[r²SCAN with a full core hole] amorphous In-Ga-Zn-O (In:Ga:Zn = 1:4:1), hydroxyl's O at interstitial H (charge +1) (remark: such values missed their lab check; a learned potential made the glass; some sites include a lasting rearrangement of the glass): scatter (1σ) of the shift of the centroid of the O K-edge absorption (over 32 sites) = 0.27 eV, shift of the centroid of the O K-edge absorption (relative to the same atom without the defect, mean over the 7 sites where it's bonded to 2 Ga) = 0.74 eV, shift of the centroid of the O K-edge absorption (relative to the same atom without the defect, mean over the 6 sites where it's bonded to 1 Ga and 1 Zn) = 0.96 eV, shift of the centroid of the O K-edge absorption (relative to the same atom without the defect, mean over the 6 sites where it's bonded to 1 In and 1 Ga) = 1.03 eV, shift of the centroid of the O K-edge absorption (relative to the same atom without the defect, mean over the 3 sites where it's bonded to 1 In and 2 Ga) = 0.98 eV, shift of the centroid of the O K-edge absorption (relative to the same atom without the defect, mean over the 4 sites where it's bonded to 1 In, 1 Ga and 1 Zn) = 0.97 eV